Relaxed structures from a DFT study of Ni substituting for Al at the Σ5 (310)[001] symmetric tilt grain boundary in CsCl-type IrAl

They can include metastable forms and reference structures, such as a clean host or a free molecule. Learned potentials proposed many of the starting structures, and made any amorphous part.

A periodic cell (Al77Ir78Ni, net moment 0.6 μB), relaxed in r2SCAN with the first 24 atoms held:
156
Lattice="8.9808 0 0 0 9.4666 0 0 0 25.6128" pbc="T T T"
Al 1.497 4.186 0
Al 4.49 4.186 0
Al 7.484 4.186 0
Ir 0 9.082 0
Ir 2.994 9.082 0
Ir 5.987 9.082 0
Al 1.497 1.358 1.299
Al 4.49 1.358 1.299
Al 7.484 1.358 1.299
Ir 0 6.044 1.29
Ir 2.994 6.044 1.29
Ir 5.987 6.044 1.29
Al 1.497 7.976 1.957
Al 4.49 7.976 1.957
Al 7.484 7.976 1.957
Al 1.497 7.976 23.656
Al 4.49 7.976 23.656
Al 7.484 7.976 23.656
Al 1.497 1.358 24.313
Al 4.49 1.358 24.313
Al 7.484 1.358 24.313
Ir 0 6.044 24.323
Ir 2.994 6.044 24.323
Ir 5.987 6.044 24.323
Ir 0 3.263 2.097
Ir 2.994 3.263 2.097
Ir 5.987 3.263 2.095
Ir 0 0.395 3.083
Ir 2.994 0.395 3.083
Ir 5.987 0.395 3.086
Al 1.497 5.182 3.091
Al 4.491 5.181 3.091
Al 7.484 5.181 3.091
Al 1.497 2.361 4.003
Al 4.493 2.36 4.004
Al 7.482 2.36 4.004
Ir 0 7.092 4.051
Ir 2.994 7.092 4.051
Ir 5.987 7.092 4.055
Ir -0.001 4.245 4.999
Ir 2.995 4.245 4.999
Ir 5.988 4.245 5.001
Al 1.497 8.958 4.991
Al 4.491 8.958 4.996
Al 7.484 8.958 4.996
Ir 2.996 1.41 5.906
Ir 5.988 1.409 5.917
Ir 8.98 1.41 5.906
Al 1.497 6.163 5.927
Al 4.49 6.163 5.926
Al 7.485 6.163 5.926
Al 1.498 3.312 6.896
Al 4.49 3.309 6.901
Al 7.486 3.309 6.901
Ir 0.002 8.057 6.904
Ir 2.994 8.057 6.904
Ir 5.988 8.059 6.92
Al 1.498 0.513 7.823
Ir 0 5.228 7.815
Ir 2.995 5.228 7.816
Ir 5.988 5.227 7.821
Al 4.486 0.502 7.851
Al 7.49 0.502 7.851
Ir 0.003 2.381 8.757
Ir 2.993 2.381 8.757
Ir 5.988 2.378 8.768
Al 4.486 7.111 8.831
Al 7.49 7.11 8.831
Al 1.498 7.12 8.854
Al 1.498 4.279 9.725
Al 4.489 4.298 9.735
Al 7.488 4.298 9.735
Ir 0.017 9.065 9.709
Ir 2.979 9.066 9.71
Ir 5.989 9.063 9.76
Ir 0.008 6.181 10.714
Ir 2.989 6.181 10.715
Ir 5.989 6.214 10.736
Al 4.485 1.482 10.841
Al 7.493 1.482 10.841
Al 1.498 1.43 10.869
Ir 0.005 3.404 11.518
Ir 2.99 3.404 11.518
Ir 5.989 3.422 11.524
Al 4.413 8.13 11.51
Al 7.565 8.131 11.51
Ni 1.498 8.092 11.644
Ir 5.989 0.401 12.806
Ir 3.008 0.517 12.839
Ir 8.97 0.516 12.839
Al 4.477 5.282 12.794
Al 7.501 5.282 12.794
Al 1.499 5.35 12.78
Al 1.499 8.099 13.949
Ir 2.997 3.425 14.086
Ir 5.988 3.434 14.089
Ir 8.98 3.425 14.086
Al 4.49 8.127 14.091
Al 7.487 8.127 14.091
Al 1.498 1.494 14.772
Al 4.492 1.497 14.764
Al 7.485 1.497 14.764
Ir 3 6.205 14.883
Ir 5.989 6.209 14.89
Ir 8.978 6.205 14.882
Al 1.498 4.298 15.875
Al 4.488 4.296 15.882
Al 7.489 4.296 15.882
Ir 0.016 9.059 15.863
Ir 2.98 9.059 15.863
Ir 5.989 9.076 15.874
Ir 2.993 2.379 16.85
Ir 5.989 2.38 16.847
Al 1.498 7.109 16.771
Al 4.487 7.11 16.786
Al 7.49 7.109 16.786
Ir 0.003 2.379 16.85
Al 1.498 0.507 17.774
Al 4.484 0.508 17.77
Al 7.493 0.508 17.77
Ir 0.003 5.226 17.795
Ir 2.993 5.226 17.795
Ir 5.989 5.227 17.791
Al 1.498 3.311 18.717
Al 4.492 3.311 18.715
Al 7.484 3.311 18.715
Ir 0.003 8.058 18.697
Ir 2.993 8.058 18.697
Ir 5.988 8.061 18.694
Ir 0.001 1.41 19.702
Ir 2.994 1.41 19.702
Ir 5.988 1.409 19.699
Al 1.497 6.161 19.689
Al 4.492 6.162 19.687
Al 7.484 6.162 19.687
Ir -0.001 4.244 20.614
Ir 2.994 4.244 20.614
Ir 5.987 4.245 20.613
Al 1.497 8.959 20.619
Al 4.491 8.959 20.616
Al 7.484 8.959 20.616
Al 1.497 2.361 21.611
Al 4.492 2.36 21.61
Al 7.483 2.36 21.61
Ir 0 7.092 21.557
Ir 2.994 7.092 21.557
Ir 5.987 7.092 21.556
Ir 0 0.394 22.526
Ir 2.994 0.394 22.526
Ir 5.987 0.393 22.526
Al 1.497 5.181 22.523
Al 4.491 5.181 22.523
Al 7.484 5.181 22.523
Ir 0.001 3.262 23.518
Ir 2.994 3.262 23.518
Ir 5.988 3.261 23.517

A periodic cell (Al77Ir78Ni, net moment 0.6 μB), relaxed in r2SCAN with the first 24 atoms held:
156
Lattice="8.9808 0 0 0 9.4666 0 0 0 25.6128" pbc="T T T"
Al 1.497 4.186 0
Al 4.49 4.186 0
Al 7.484 4.186 0
Ir 0 9.082 0
Ir 2.994 9.082 0
Ir 5.987 9.082 0
Al 1.497 1.358 1.299
Al 4.49 1.358 1.299
Al 7.484 1.358 1.299
Ir 0 6.044 1.29
Ir 2.994 6.044 1.29
Ir 5.987 6.044 1.29
Al 1.497 7.976 1.957
Al 4.49 7.976 1.957
Al 7.484 7.976 1.957
Al 1.497 7.976 23.656
Al 4.49 7.976 23.656
Al 7.484 7.976 23.656
Al 1.497 1.358 24.313
Al 4.49 1.358 24.313
Al 7.484 1.358 24.313
Ir 0 6.044 24.323
Ir 2.994 6.044 24.323
Ir 5.987 6.044 24.323
Ir 0.001 3.263 2.097
Ir 2.994 3.263 2.097
Ir 5.987 3.261 2.093
Ir 0 0.393 3.083
Ir 2.994 0.393 3.083
Ir 5.988 0.394 3.084
Al 1.497 5.179 3.089
Al 4.491 5.179 3.088
Al 7.484 5.179 3.088
Al 1.498 2.359 4.001
Al 4.492 2.358 4.001
Al 7.484 2.358 4.001
Ir 0.001 7.091 4.053
Ir 2.994 7.091 4.053
Ir 5.988 7.091 4.054
Ir 0 4.242 4.999
Ir 2.995 4.242 4.998
Ir 5.988 4.241 4.996
Al 1.498 8.957 4.989
Al 4.492 8.958 4.99
Al 7.484 8.957 4.99
Ir 0.001 1.406 5.906
Ir 2.995 1.406 5.906
Ir 5.988 1.406 5.911
Al 1.498 6.158 5.922
Al 4.492 6.159 5.921
Al 7.485 6.159 5.921
Al 1.498 3.307 6.896
Al 4.492 3.303 6.897
Al 7.485 3.303 6.897
Ir 0.001 8.059 6.91
Ir 2.996 8.058 6.91
Ir 5.989 8.059 6.915
Al 1.498 0.504 7.834
Al 4.488 0.504 7.84
Al 7.489 0.504 7.84
Ir 2.999 5.22 7.808
Ir 5.989 5.22 7.812
Ir 8.979 5.22 7.809
Ir 0.005 2.371 8.759
Ir 2.992 2.37 8.759
Ir 5.989 2.371 8.767
Al 1.498 7.108 8.811
Al 4.497 7.109 8.817
Al 7.48 7.11 8.817
Al 1.499 4.27 9.732
Al 4.494 4.272 9.723
Al 7.484 4.272 9.723
Ir 0.011 9.067 9.747
Ir 2.986 9.066 9.747
Ir 5.989 9.076 9.746
Ir 3.008 6.163 10.661
Ir 5.989 6.198 10.717
Ir 8.97 6.163 10.661
Al 1.499 1.486 10.876
Al 4.473 1.507 10.872
Al 7.505 1.507 10.872
Ir 0.007 3.435 11.54
Ir 2.991 3.434 11.54
Ir 5.989 3.439 11.53
Al 1.499 8.023 11.548
Al 4.485 8.092 11.51
Al 7.494 8.093 11.51
Ir 2.999 0.369 12.806
Ir 5.989 0.396 12.806
Ir 8.98 0.369 12.806
Al 4.42 5.297 12.807
Al 7.56 5.297 12.807
Ni 1.499 5.829 12.806
Ir 0.005 3.436 14.074
Ir 2.99 3.437 14.074
Ir 5.988 3.443 14.085
Al 1.497 8.024 14.066
Al 4.484 8.094 14.104
Al 7.493 8.094 14.104
Al 1.498 1.488 14.736
Al 4.472 1.509 14.74
Al 7.504 1.509 14.74
Ir 5.988 6.201 14.897
Ir 3.006 6.165 14.952
Ir 8.968 6.165 14.952
Al 1.497 4.272 15.882
Al 4.493 4.275 15.891
Al 7.483 4.275 15.891
Ir 0.01 9.07 15.867
Ir 2.985 9.07 15.867
Ir 5.988 9.08 15.867
Ir 5.988 2.374 16.847
Al 1.497 7.109 16.802
Al 4.497 7.111 16.796
Al 7.479 7.111 16.796
Ir 0.004 2.373 16.855
Ir 2.991 2.373 16.854
Al 1.498 0.506 17.78
Al 4.487 0.507 17.774
Al 7.489 0.506 17.774
Ir 2.998 5.222 17.805
Ir 5.988 5.222 17.802
Ir 8.978 5.222 17.805
Al 1.497 3.309 18.718
Al 4.491 3.305 18.717
Al 7.484 3.305 18.717
Ir 0 8.06 18.703
Ir 2.994 8.06 18.703
Ir 5.988 8.061 18.699
Ir 0 1.407 19.707
Ir 2.994 1.407 19.707
Ir 5.987 1.407 19.702
Al 1.497 6.158 19.691
Al 4.491 6.159 19.692
Al 7.484 6.159 19.692
Ir -0.001 4.243 20.615
Ir 2.994 4.243 20.614
Ir 5.987 4.241 20.617
Al 1.497 8.957 20.623
Al 4.491 8.958 20.622
Al 7.484 8.958 20.622
Al 1.497 2.36 21.612
Al 4.491 2.359 21.612
Al 7.484 2.359 21.612
Ir 0 7.091 21.56
Ir 2.994 7.091 21.56
Ir 5.987 7.091 21.558
Ir 0 0.392 22.529
Ir 2.994 0.392 22.529
Ir 5.987 0.393 22.528
Al 1.497 5.179 22.524
Al 4.491 5.179 22.524
Al 7.484 5.179 22.524
Ir 0.001 3.262 23.516
Ir 2.995 3.262 23.516
Ir 5.988 3.261 23.519

A periodic cell (Al77Ir78Ni, net moment 1.2 μB), relaxed in r2SCAN with the first 24 atoms held:
156
Lattice="8.9808 0 0 0 9.4666 0 0 0 25.6128" pbc="T T T"
Al 1.497 4.186 0
Al 4.49 4.186 0
Al 7.484 4.186 0
Ir 0 9.082 0
Ir 2.994 9.082 0
Ir 5.987 9.082 0
Al 1.497 1.358 1.299
Al 4.49 1.358 1.299
Al 7.484 1.358 1.299
Ir 0 6.044 1.29
Ir 2.994 6.044 1.29
Ir 5.987 6.044 1.29
Al 1.497 7.976 1.957
Al 4.49 7.976 1.957
Al 7.484 7.976 1.957
Al 1.497 7.976 23.656
Al 4.49 7.976 23.656
Al 7.484 7.976 23.656
Al 1.497 1.358 24.313
Al 4.49 1.358 24.313
Al 7.484 1.358 24.313
Ir 0 6.044 24.323
Ir 2.994 6.044 24.323
Ir 5.987 6.044 24.323
Ir 0.001 3.264 2.091
Ir 2.995 3.264 2.091
Ir 5.988 3.264 2.092
Ir 0.001 0.396 3.078
Ir 2.994 0.396 3.078
Ir 5.987 0.397 3.08
Al 1.497 5.182 3.089
Al 4.492 5.181 3.09
Al 7.483 5.181 3.09
Al 1.497 2.366 3.996
Al 4.492 2.367 3.997
Al 7.484 2.366 3.997
Ir 0 7.094 4.044
Ir 2.995 7.094 4.044
Ir 5.987 7.094 4.048
Ir -0.001 4.246 4.996
Ir 2.995 4.247 4.996
Ir 5.988 4.247 5.002
Al 1.497 8.96 4.985
Al 4.492 8.961 4.985
Al 7.483 8.961 4.985
Ir 0 1.415 5.893
Ir 2.995 1.415 5.893
Ir 5.988 1.418 5.899
Al 1.497 6.165 5.916
Al 4.493 6.164 5.919
Al 7.483 6.164 5.919
Al 1.498 3.313 6.898
Al 4.487 3.31 6.911
Al 7.489 3.31 6.911
Ir 2.998 8.058 6.885
Ir 5.988 8.064 6.902
Ir 8.978 8.058 6.885
Al 1.498 0.524 7.812
Al 4.496 0.523 7.815
Al 7.48 0.523 7.815
Ir -0.001 5.236 7.813
Ir 2.996 5.237 7.812
Ir 5.988 5.235 7.822
Ir 0.008 2.379 8.762
Ir 2.988 2.379 8.762
Ir 5.988 2.385 8.768
Al 1.498 7.113 8.81
Al 4.489 7.122 8.819
Al 7.488 7.122 8.819
Al 1.498 4.298 9.705
Al 4.483 4.299 9.738
Al 7.494 4.299 9.739
Ir 0 9.075 9.668
Ir 2.996 9.075 9.668
Ir 5.988 9.09 9.728
Ir 0.005 6.231 10.733
Ir 2.991 6.232 10.733
Ir 5.989 6.22 10.728
Ni 1.498 1.433 10.894
Al 4.434 1.489 10.866
Al 7.543 1.488 10.866
Ir 0.039 3.44 11.515
Ir 2.957 3.442 11.514
Ir 5.988 3.408 11.514
Al 1.498 8.218 11.481
Al 4.469 8.155 11.499
Al 7.508 8.155 11.499
Ir 5.988 0.408 12.821
Al 1.499 5.292 12.806
Al 4.486 5.26 12.789
Al 7.49 5.261 12.79
Ir 0.019 0.408 12.905
Ir 2.978 0.409 12.905
Ir 0.003 3.413 14.094
Ir 2.992 3.413 14.094
Ir 5.988 3.414 14.096
Al 1.498 8.095 14.103
Al 4.489 8.111 14.099
Al 7.487 8.111 14.099
Al 1.498 1.492 14.801
Al 4.494 1.488 14.779
Al 7.482 1.488 14.779
Ir 2.997 6.197 14.895
Ir 5.988 6.202 14.889
Ir 8.979 6.197 14.895
Al 1.498 4.285 15.886
Al 4.492 4.285 15.886
Al 7.484 4.285 15.887
Ir 2.997 9.06 15.899
Ir 5.988 9.064 15.892
Ir 8.98 9.059 15.899
Al 1.498 7.098 16.799
Al 4.493 7.098 16.798
Al 7.483 7.097 16.798
Ir 0 2.375 16.863
Ir 2.996 2.374 16.863
Ir 5.988 2.373 16.861
Al 1.498 0.505 17.792
Al 4.491 0.505 17.792
Al 7.485 0.505 17.792
Ir 0.001 5.219 17.801
Ir 2.995 5.219 17.801
Ir 5.988 5.219 17.8
Al 1.497 3.307 18.726
Al 4.492 3.307 18.727
Al 7.484 3.307 18.727
Ir 0 8.054 18.708
Ir 2.994 8.054 18.708
Ir 5.988 8.054 18.707
Ir 0 1.407 19.712
Ir 2.994 1.407 19.712
Ir 5.987 1.406 19.712
Al 1.497 6.157 19.695
Al 4.491 6.156 19.694
Al 7.485 6.156 19.695
Ir 0 4.242 20.62
Ir 2.993 4.242 20.62
Ir 5.987 4.242 20.62
Al 1.497 8.954 20.626
Al 4.491 8.954 20.626
Al 7.484 8.954 20.626
Al 1.497 2.359 21.617
Al 4.491 2.359 21.617
Al 7.484 2.359 21.617
Ir 0 7.089 21.561
Ir 2.994 7.089 21.561
Ir 5.987 7.088 21.561
Ir 0 0.392 22.531
Ir 2.993 0.392 22.53
Ir 5.987 0.391 22.531
Al 1.497 5.179 22.528
Al 4.491 5.178 22.528
Al 7.484 5.178 22.528
Ir 0 3.261 23.521
Ir 2.993 3.261 23.521
Ir 5.987 3.26 23.521

A periodic cell (Al77Ir78Ni, net moment 1.5 μB), relaxed in r2SCAN with the first 24 atoms held:
156
Lattice="8.9808 0 0 0 9.4666 0 0 0 25.6128" pbc="T T T"
Al 1.497 4.186 0
Al 4.49 4.186 0
Al 7.484 4.186 0
Ir 0 9.082 0
Ir 2.994 9.082 0
Ir 5.987 9.082 0
Al 1.497 1.358 1.299
Al 4.49 1.358 1.299
Al 7.484 1.358 1.299
Ir 0 6.044 1.29
Ir 2.994 6.044 1.29
Ir 5.987 6.044 1.29
Al 1.497 7.976 1.957
Al 4.49 7.976 1.957
Al 7.484 7.976 1.957
Al 1.497 7.976 23.656
Al 4.49 7.976 23.656
Al 7.484 7.976 23.656
Al 1.497 1.358 24.313
Al 4.49 1.358 24.313
Al 7.484 1.358 24.313
Ir 0 6.044 24.323
Ir 2.994 6.044 24.323
Ir 5.987 6.044 24.323
Ir 0 3.264 2.091
Ir 2.996 3.264 2.091
Ir 5.988 3.264 2.092
Ir 0 0.395 3.08
Ir 2.994 0.395 3.081
Ir 5.988 0.395 3.083
Al 1.497 5.18 3.088
Al 4.49 5.182 3.09
Al 7.485 5.182 3.089
Al 1.498 2.365 3.999
Al 4.491 2.362 3.998
Al 7.485 2.362 3.998
Ir 0.001 7.094 4.05
Ir 2.994 7.094 4.05
Ir 5.987 7.093 4.054
Ir 0.001 4.243 4.99
Ir 2.993 4.243 4.989
Ir 5.988 4.244 4.994
Al 1.497 8.96 4.988
Al 4.489 8.96 4.99
Al 7.486 8.96 4.99
Ir 0.004 1.414 5.899
Ir 2.992 1.414 5.899
Ir 5.988 1.412 5.903
Al 1.498 6.161 5.921
Al 4.488 6.162 5.922
Al 7.487 6.162 5.922
Al 1.498 3.32 6.921
Al 4.489 3.308 6.894
Al 7.488 3.308 6.894
Ir 0.003 8.066 6.905
Ir 2.993 8.066 6.906
Ir 5.988 8.065 6.91
Al 1.498 0.515 7.825
Al 4.486 0.519 7.827
Al 7.491 0.519 7.827
Ir 3.005 5.227 7.798
Ir 5.988 5.225 7.81
Ir 8.971 5.227 7.798
Ir 2.999 2.374 8.769
Ir 5.988 2.376 8.759
Ir 8.978 2.373 8.768
Al 1.498 7.066 8.819
Al 4.488 7.103 8.81
Al 7.488 7.104 8.809
Ni 1.497 4.316 9.692
Al 4.474 4.286 9.714
Al 7.503 4.286 9.715
Ir 0.004 9.065 9.724
Ir 2.993 9.065 9.724
Ir 5.989 9.07 9.731
Ir 3.002 6.189 10.721
Ir 5.988 6.194 10.707
Ir 8.975 6.189 10.719
Al 1.498 1.498 10.829
Al 4.483 1.493 10.853
Al 7.494 1.493 10.852
Ir 0.022 3.433 11.508
Ir 2.973 3.433 11.507
Ir 5.988 3.421 11.512
Al 1.498 8.098 11.499
Al 4.483 8.095 11.5
Al 7.495 8.094 11.5
Ir 0.004 0.379 12.8
Ir 2.995 0.379 12.8
Ir 5.99 0.373 12.795
Al 1.498 5.284 12.794
Al 4.489 5.269 12.796
Al 7.49 5.269 12.795
Ir 3.001 3.415 14.081
Ir 5.989 3.419 14.091
Ir 8.976 3.414 14.081
Al 1.498 8.106 14.1
Al 4.488 8.107 14.101
Al 7.488 8.107 14.101
Al 1.499 1.488 14.752
Al 4.493 1.484 14.754
Al 7.484 1.484 14.754
Ir 0 6.2 14.895
Ir 2.995 6.199 14.895
Ir 5.988 6.202 14.889
Al 1.498 4.282 15.881
Al 4.491 4.285 15.886
Al 7.486 4.285 15.886
Ir 0.002 9.072 15.884
Ir 2.994 9.072 15.884
Ir 5.988 9.071 15.882
Ir 0.002 2.374 16.85
Ir 2.994 2.375 16.85
Al 1.498 7.102 16.797
Al 4.491 7.102 16.796
Al 7.485 7.102 16.796
Ir 5.989 2.374 16.852
Al 1.498 0.508 17.788
Al 4.492 0.508 17.787
Al 7.485 0.508 17.787
Ir 0.002 5.22 17.796
Ir 2.994 5.22 17.796
Ir 5.988 5.221 17.795
Al 1.497 3.307 18.719
Al 4.491 3.307 18.719
Al 7.485 3.307 18.719
Ir 0.001 8.056 18.704
Ir 2.994 8.056 18.704
Ir 5.988 8.055 18.704
Ir 0 1.408 19.706
Ir 2.994 1.408 19.706
Ir 5.988 1.408 19.707
Al 1.497 6.157 19.692
Al 4.49 6.157 19.692
Al 7.485 6.157 19.692
Ir 0 4.242 20.615
Ir 2.994 4.242 20.615
Ir 5.987 4.242 20.615
Al 1.497 8.956 20.624
Al 4.491 8.956 20.624
Al 7.484 8.956 20.624
Al 1.497 2.36 21.614
Al 4.491 2.36 21.614
Al 7.484 2.36 21.614
Ir 0 7.089 21.56
Ir 2.994 7.089 21.56
Ir 5.987 7.089 21.56
Ir 0 0.392 22.529
Ir 2.994 0.392 22.528
Ir 5.987 0.392 22.529
Al 1.497 5.178 22.526
Al 4.49 5.178 22.525
Al 7.484 5.178 22.526
Ir 0 3.261 23.519
Ir 2.994 3.261 23.519
Ir 5.988 3.261 23.519

A slab (Al77Ir78Ni, net moment 1.3 μB), relaxed in r2SCAN with the first 24 atoms held:
156
Lattice="8.9808 0 0 0 9.4666 0 0 0 38.58" pbc="T T F"
Al 1.499 7.913 16.852
Al 4.492 7.913 16.852
Al 7.486 7.913 16.852
Al 1.499 1.309 17.515
Al 4.492 1.309 17.515
Al 7.486 1.309 17.515
Ir 0.002 5.98 17.542
Ir 2.995 5.98 17.542
Ir 5.989 5.98 17.542
Al 1.499 4.112 18.808
Al 4.492 4.112 18.808
Al 7.486 4.112 18.808
Ir 0.002 9.014 18.815
Ir 2.995 9.014 18.815
Ir 5.989 9.014 18.815
Al 1.499 1.297 20.113
Al 4.492 1.297 20.113
Al 7.486 1.297 20.113
Ir 0.002 5.979 20.097
Ir 2.995 5.979 20.097
Ir 5.989 5.979 20.097
Al 1.499 7.908 20.777
Al 4.492 7.908 20.777
Al 7.486 7.908 20.777
Al 1.501 5.065 6.49
Al 4.495 5.065 6.49
Al 7.488 5.065 6.49
Ir 0.005 3.241 7.345
Ir 2.999 3.241 7.345
Ir 5.993 3.241 7.345
Al 1.501 1.297 8.037
Al 4.494 1.297 8.037
Al 7.488 1.297 8.037
Ir 0.004 6.147 8.191
Ir 2.997 6.147 8.191
Ir 5.991 6.147 8.191
Al 1.501 4.261 9.109
Al 4.494 4.261 9.109
Al 7.488 4.261 9.109
Ir 0.002 8.995 9.114
Ir 2.995 8.995 9.114
Ir 5.989 8.995 9.114
Al 1.5 7.113 9.977
Al 4.494 7.113 9.977
Al 7.487 7.113 9.977
Ir 0.004 2.336 10.098
Ir 2.997 2.336 10.098
Ir 5.991 2.336 10.098
Al 1.5 0.414 10.931
Al 4.493 0.414 10.931
Al 7.487 0.414 10.931
Ir 0.003 5.187 11.027
Ir 2.997 5.187 11.027
Ir 5.99 5.187 11.027
Al 1.5 3.264 11.929
Al 4.493 3.264 11.929
Al 7.487 3.264 11.929
Ir 0.003 7.99 11.964
Ir 2.996 7.99 11.964
Ir 5.99 7.99 11.964
Ir 0.003 1.347 12.907
Ir 2.996 1.347 12.907
Ir 5.99 1.347 12.907
Al 1.499 6.108 12.904
Al 4.493 6.108 12.904
Al 7.487 6.108 12.904
Ir 0.003 4.191 13.833
Ir 2.996 4.191 13.833
Ir 5.99 4.191 13.834
Al 1.499 8.907 13.83
Al 4.493 8.907 13.83
Al 7.487 8.907 13.83
Al 1.499 2.299 14.8
Al 4.493 2.299 14.8
Al 7.487 2.299 14.801
Ir 0.002 7.036 14.795
Ir 2.996 7.036 14.795
Ir 5.989 7.036 14.795
Ir 0.002 0.339 15.743
Ir 2.996 0.339 15.743
Ir 5.989 0.339 15.744
Al 1.499 5.124 15.733
Al 4.492 5.124 15.734
Al 7.486 5.124 15.733
Ir 0.003 3.208 16.715
Ir 2.996 3.208 16.715
Ir 5.99 3.208 16.715
Ir 0.002 3.204 20.904
Ir 2.995 3.204 20.904
Ir 5.989 3.204 20.904
Ir 0.002 0.333 21.89
Ir 2.996 0.333 21.89
Ir 5.989 0.332 21.89
Al 1.499 5.122 21.897
Al 4.492 5.122 21.896
Al 7.486 5.122 21.896
Al 1.499 2.297 22.811
Al 4.492 2.297 22.811
Al 7.486 2.297 22.811
Ir 0.002 7.031 22.852
Ir 2.996 7.031 22.853
Ir 5.989 7.031 22.853
Ir 0.002 4.184 23.789
Ir 2.996 4.184 23.789
Ir 5.989 4.184 23.79
Al 1.499 8.89 23.808
Al 4.492 8.891 23.808
Al 7.487 8.891 23.808
Ir 0.002 1.347 24.707
Ir 2.996 1.347 24.707
Ir 5.989 1.347 24.708
Al 1.499 6.101 24.735
Al 4.494 6.1 24.734
Al 7.485 6.1 24.734
Al 1.499 3.262 25.682
Al 4.494 3.262 25.684
Al 7.485 3.262 25.684
Ir 0.002 7.983 25.701
Ir 2.997 7.983 25.701
Ir 5.989 7.984 25.704
Ir 0 5.154 26.604
Ir 2.998 5.154 26.603
Ir 5.99 5.153 26.608
Al 1.499 0.423 26.652
Al 4.492 0.423 26.652
Al 7.487 0.423 26.652
Ir 0 2.339 27.527
Ir 2.998 2.339 27.526
Ir 5.99 2.34 27.54
Al 1.499 7.038 27.662
Al 4.494 7.041 27.661
Al 7.485 7.041 27.661
Ir 0.001 8.96 28.487
Ir 2.998 8.96 28.487
Ir 5.99 8.972 28.5
Al 1.5 4.286 28.573
Al 4.504 4.279 28.6
Al 7.477 4.279 28.6
Al 1.5 1.431 29.479
Al 4.493 1.421 29.479
Al 7.488 1.421 29.48
Ir 3.003 6.152 29.472
Ir 5.989 6.174 29.48
Ir 8.975 6.153 29.474
Ir 0.011 3.305 30.339
Ir 2.989 3.305 30.338
Ir 5.991 3.305 30.389
Al 1.5 7.912 30.529
Al 4.491 7.948 30.555
Al 7.489 7.948 30.556
Ir 0.033 0.401 31.215
Ir 2.969 0.401 31.216
Ir 5.991 0.441 31.259
Al 4.404 2.239 32.096
Al 7.576 2.238 32.095
Ni 1.501 2.301 32.135
